An O atom (bonded to 3 In and 1 Zn; 3.04 Å from the defect) at an O vacancy holding two H (charge 0; as two H on metals; the missing O was bonded to 2 In and 2 Zn; nearest metals Zn at 2.0 Å, In at 2.1 Å, Zn at 2.5 Å, In at 2.7 Å and In at 3.4 Å) in amorphous In-Zn oxide (In:Zn = 1:1) was studied in HSE06 on r²SCAN geometries (remark: such values missed their lab check; a learned potential made the glass; the structure isn't a minimum in HSE06), where its C_Q(¹⁷O) equals -2.24 MHz.
An O atom (bonded to 2 Si at 1.61 to 1.62 Å with an angle of 155°; 4.2 Å from the defect's centre; 0.3 Å into the amorphous SiO2 from the interface) at a Si vacancy with added 4 H (charge 0; 3.4 Å into the Si from the interface) in a stack of (001)Si/SiO2 structure (model no. 3) was studied in HSE (remark: one small model of the interface), where its q_IAO(O) in the ground state equals -0.91 e.
scandium nitride (No. 225) (shear plane (110), shear direction [1-10], remaining stresses zero) was studied in GGA-PBEsol (remark: not checked against measurements; in r2SCAN an instability sets in before the peak), where its engineering shear strain at peak shear stress equals 28 %.
Within harmonic transition-state theory on optB88-vdW//rev-vdW-DF2, BH3* dissociation to BH2* + H* on O/Mo(110) with 10.7 O atoms/nm² (cell cross-section 1.12 nm^2) (remark: the same calculation in rev-vdW-DF2 missed its lab check on clean surfaces' barriers; the layer rearranges into a higher form than its reference, and a lower one may exist; the layer rearranges into a lower form than its reference; the layer has a lower arrangement that the search missed) is found to have a log10 of the reverse reaction rate per site in s⁻¹ at unit coverages and 300 °C of 10.1.
Within harmonic transition-state theory on optB88-vdW//rev-vdW-DF2, bond scission in CH3NH* yielding CH3N* + H* on Si-terminated HfSi(210) (axes chosen so that b < c < a) (remark: the same calculation in rev-vdW-DF2 missed its lab check on barriers) is found to have a log₁₀ of the forward rate constant k_f (s⁻¹) at 200 °C of 6.1, a log₁₀ of the forward rate constant k_f (s⁻¹) at 300 °C of 7.3, a log₁₀ of the forward rate constant k_f (s⁻¹) at 400 °C of 8.2 and a log10 of the reverse reaction rate per site in s⁻¹ at unit coverages and 300 °C of 0.3.
An O atom (bonded to 1 H at 0.99 Å, 1 Zn at 2.01 Å and 1 In at 2.10 Å; bonded to the added H; 5.0 Å into the amorphous InGaZn4O7 from the interface) at Hf on Zn's site with added H (charge +3; 3.5 Å into the amorphous InGaZn4O7 from the interface) in a stack of amorphous HfO2 on amorphous InGaZn4O7 was studied in r²SCAN ΔSCF on HSE06 geometries (remark: atoms' shifts narrowly missed their lab check; one small model of the interface; includes a wider rearrangement of the stack), where its O 1s BE shift vs. the same atom without the defect equals 1.49 eV.
Within LAK on r²SCAN geometries, a Zn atom (bonded to 4 O; 3.45 Å from the defect) at interstitial H (charge -1; as H on metal; nearest metals Zn at 1.6 Å, In at 1.9 Å, Ga at 3.4 Å, Zn at 3.5 Å and Zn at 3.5 Å) in amorphous In-Ga-Zn-O (In:Ga:Zn = 2:1:2) (remark: such values missed their lab check; a learned potential made the glass; usually not the lowest form at this charge) is found to have a ⁶⁷Zn quadrupolar coupling constant C_Q of 24.0 MHz.
Within LAK on r²SCAN geometries, an O atom (bonded to 1 In, 1 Ga and 1 Zn at 1.80 to 2.09 Å) in amorphous In-Ga-Zn-O (In:Ga:Zn = 1:1:4) (pristine, quenched model 5) (remark: such values missed their lab check; a learned potential made the glass) is found to have a C_Q(¹⁷O) of 3.18 MHz.